Computed values

Calculations on Rb6SbTe5O11F7 (P-1) with r²SCAN+rVV10 yield a net magnetic moment of 0.00 μB/atom.

With r²SCAN+rVV10, we obtain for Zr2TlAsSe2 (P-3m1) a net magnetic moment of 0.00 μB/atom.

Calculations on V2U2CuKO12 (P21/c) with r2SCAN yield a net magnetic moment of 0.00 μB/atom.

With r2SCAN, we obtain for CsSc3Zr2N6 (P-3m1) a net magnetic moment of 0.00 μB/atom.

With r²SCAN+U, we obtain for Mo4GaLi2Rb3O16 (I-42d) a net magnetic moment of 0.00 μB/atom.

With r2SCAN, we obtain for Pb5O8 (C2/m) a net magnetic moment of 0.00 μB/atom.

With r2SCAN, we obtain for TiGeSb (Pnma) a net magnetic moment of 0.00 μB/atom.

Calculations on Cs2MgGeTe2Se2 (C2/c) with HSE06+D3 yield a net magnetic moment of 0.00 μB/atom.

With r²SCANh, we obtain for SnTi8Mg31N32 (P1) a net magnetic moment of 0.00 μB/atom.

With r2SCAN, we obtain for RbSrBO3 (P213) a net magnetic moment of 0.00 μB/atom.

With r2SCAN, we obtain for Ti3Fe2O9 (C2/c) a net magnetic moment of 0.00 μB/atom.

Calculations on V8TlSe14S2 (P2/m) with r2SCAN (remark: the magnetic order is undecided) yield a net magnetic moment of 0.39 μB/atom.